Simulation summary

Crystal & Symmetry & Case & Theory & Remark & Result \\
\hline
Si0.5Ge0.5(100)-(2×1), with one H on each dimer atom & - & surface Si atom (bonded to 3 Ge, and to N of the adsorbate; level with the adsorbate-free surface's top heavy atom) beside reacted NH (turned into NH2 (with H from the slab, on Si)), coverage 0.82 per nm² & PBEsol ΔSCF on r²SCAN+rVV10 geometries & one random arrangement of the alloy; other products may be lower & E$_B$(Si 2p3/2) (adsorbate-free surface E$_{vac}$ = 0, calibrated to one experimental line) 104.63 eV; XPS chemical shift of Si 2p3/2 from the substrate component 0.55 eV \\
gallium at the coincidence-lattice interface of copper (111) with the aluminum-terminated (0001) face of α-phase Al$_2$O$_3$ & - & solute at its lowest-energy site, one per 0.72 nm², with Al$_2$O$_3$ strained -4.2% and -4.2% to fit a 13:4 surface-cell match at 13.9° rotation & r²SCAN & an idealized interface, with no sites tried inside the Al2O3 & d$_{min}$(Ga-O) at the Ga solute 1.94 Å; d$_{min}$(Ga-Cu) at the Ga solute 2.28 Å; net Bader charge of the Ga solute 1.07 e; atomic volume of the Ga solute (Voronoi) 11.4 Å^3 \\
Ta2N & P-31m & Bi migration by the vacancy mechanism, on Ta's site, paired with a vacancy of Ta & r²SCAN & this method missed its lab check & activation energy of diffusion at a fixed vacancy concentration 2.78 eV \\
SiH2(NHtBu)2 adsorbed on GaN(0001), with OH on three in four of the top Ga atoms and H2O on the rest & - & non-dissociative adsorption, θ = 0.95 nm⁻² & rev-vdW-DF2//r²SCAN+rVV10 & not checked against measurements; the slab has an unscreened polarization field; the surface is metastable, as it has a lower form & binding energy to the surface (negative if bound) -0.76 eV \\
cassiterite (stannic oxide) & - & pair made of zinc on the tin site and the oxygen vacancy, lowest formation energy configuration for each q & HSEsol & the supercell may bias an open shell's anisotropy; not checked against measurements & lowest diagonal component of the elastic dipole tensor in its principal axes, for charge state +1 and a Fermi level at the valence band edge (positive if it swells the crystal) -10.5 eV; median eigenvalue of P$_{ij}$ for q = +1 and E$_F$ = E$_v$ (positive = lattice expansion) 1.8 eV; largest principal value of the elastic dipole tensor in charge state +1 with the Fermi level at the VBM (positive for lattice expansion) 14.6 eV \\
bare Cu(111) & - & reaction AlMe* → Al* + Me* (further dissociation; following AlMe3 → AlMe2* + Me* and then AlMe2* → AlMe* + Me*; the grafted Al is bonded to three Cu of the surface), 0.88 nm² cell & transition-state theory on r²SCAN+rVV10 & not checked against measurements & log10[k(100 °C)/s⁻¹] -9.1; log10[k(200 °C)/s⁻¹] -4.6; log10[k(300 °C)/s⁻¹] -1.7; log10[k(400 °C)/s⁻¹] 0.4 \\
aqueous reaction of HF with Si(NH$_2$)$_3$–NH$_2$ (a molecular model of silicon nitride) to cleave the Si–N linkage & - & microsolvated by 4 extra waters, 1 mol/L etchant, associative route, not the most favorable path found & DLPNO-CCSD(T)/CBS//B3LYP-D4 plus ωB97M-V/SMD solvation & this method missed its lab check; ωB97M-V's Si-N barriers are far below those from measured etch rates & largest free energy barrier at 25 °C measured from the reactants or any preceding minimum 27.3 kJ/mol \\
the reaction Pt(CH2CHCH2)2(g) + O3(g) → Pt(s) + 2 CH2CCH2(g) + O2(g) + H2O(g) & - & - & ωB97M(2) with measured sublimation enthalpies & the same calculation in ωB97M-V missed its lab check & ΔH_298K for the reaction -2.50 eV \\
a Ge dangling bond (backed by two Ge and one Si) near the interface of SiO2 on relaxed Si0.25Ge0.75(001) & - & 0.5 Å into the Si0.25Ge0.75 from interface 2, total charge 0, reaction: Ge• + HF → Ge-F + H & LC-ωPBE & one path at one site in one model; a route with other bond changes is lower; not checked against measurements & apparent reaction barrier measured from the isolated neutral dangling bond and gaseous HF 2.01 eV \\
shorted capacitor of tetragonal (P4mm) BaTiO3 (001) on SrO-ended SrRuO3(001) and under TiN(001) & - & 17 cation planes thick, ending in TiO2, cubic perovskite SrRuO3 and rock-salt TiN strained to fit the film, abrupt single-domain model, polarized away from the top interface, reached by spontaneous reversal from the opposite polarity, at the interface that the polarization points toward & r²SCAN+rVV10 & not checked against measurements; the top electrode is strained by up to 6.1% & out-of-plane separation Δz between the film's outermost cations and the electrode's terminating plane 1.87 Å; first-layer buckling of the electrode 0.13 Å; QTAIM charge per unit area on the closer half of the electrode 0.17 e/nm²; mean Bader charge on the outermost oxygen atoms of the film -1.32 e; max. height of film O above the film's terminating cation layer -0.11 Å \\
the reaction HCOOH* → COOH* + H* on Mo(110) precovered with 1.7 C6H6 per nm² & - & 1.75 nm² cell & harmonic transition-state theory on rev-vdW-DF2 & this method missed its lab check on clean surfaces' barriers; the barrier may be too high, as the path starts above the reactants' lowest state & log₁₀ of the forward rate constant k$_f$ (s⁻¹) at 200 °C 11.0; log₁₀ of the forward rate constant k$_f$ (s⁻¹) at 300 °C 11.5; log₁₀ of the forward rate constant k$_f$ (s⁻¹) at 400 °C 11.8; log10 of the backward rate constant in site⁻¹ s⁻¹ at 300 °C and unit coverages 5.5 \\
monoclinic hafnia & P2$_1$/c, no. 14 & fluorine in an interstitial position, -1 charge state, excluding phonon scattering by free carriers, isotropic average & PBEsol (partly with r²SCAN force constants) + T-matrix and Boltzmann transport & the same calculation in r2SCAN missed its lab check on dopants that give free carriers; the defect's scattering is probably a little low; the host's anharmonic force constants fit less well than usual & lattice thermal conductivity (LTC) with 1 × 10^17 defects/cm^3 at T = 300 K 13.1 W/m·K; κ$_{ph}$ (T = 300 K, n$_{def}$ = 1 × 10¹⁸ cm⁻³) 13.1 W/m·K; 300 K lattice thermal conductivity at a defect density of 1E19 cm-3 12.8 W/m·K; 300 K lattice thermal conductivity at a defect density of 1E20 cm-3 10.6 W/m·K; k$_L$ (300 K, defect conc. 1e21 cm⁻³) 5.68 W/m·K \\